DFT results

Task: estimate the ωB97M-V/SMD//B3LYP-D4 result for the intermediate in the aqueous cleavage of the Ge-S bond of Ge(OH)3-SGeH3 (a cluster model of sulfur-passivated germanium) by H3PO4 (3 further explicit waters, etchant at 1 mol/L, associative path; at this point: adduct).
Answer: Ge-S Wiberg bond order (bond to the leaving group) 0.95, intrinsic atomic orbital charge on the central Ge 1.48 e and intrinsic atomic orbital charge on the leaving S -0.46 e

Task: estimate the ωB97M-V/SMD//B3LYP-D4 result for the second transition state in the aqueous oxidation of the Ge-S bond of GeH2(OH)-SGeH3 (a cluster model of GeS2) by H2O2 (3 further explicit waters, etchant at 1 mol/L, multistep oxidation; at this point: 2 H transfers).
Answer: Ge-S Wiberg bond order (bond to the leaving group) 0.69, intrinsic atomic orbital charge on the central Ge 0.91 e and intrinsic atomic orbital charge on the leaving S 0.41 e